First-principles data

When Ge5SSe3Te (space group #107) is calculated with PET-OMAD-S (machine-learned potential), the average volume per atom is 22.3 A^3/atom.
When 2H-VTe2 (lattice fixed to that of MoTe2) is calculated with LDA, the net magnetic moment μ is 0.23 μB/atom.